The (001) surface of ordered NiGe$_{0.5}$Si$_{0.5}$ [P2$_{1}$/m] (11.3 Å thick film) was studied in SevenNet-l3i5 (machine-learned potential), where its surface energy equals 0.99 J/m^2.

Within GGA-PBEsol, the (001) surface of BaTiS4 [C2/c] (13.9 Å film) is found to have a surface energy of 0.32 J/m^2.

Within LDA, the (010) surface of CoMnS3 [P21/m] (6.5 Å film) (remark: doubtful: it includes the strain energy of another functional's geometry) is found to have a surface energy of 0.99 J/m^2.

The (11$\bar{2}$0) surface of Mn$_{2}$Fe$_{2}$Co [R3m] (3.6 Å thick film) was studied in SevenNet-l3i5 (machine-learned potential), where its surface energy equals 2.10 J/m^2.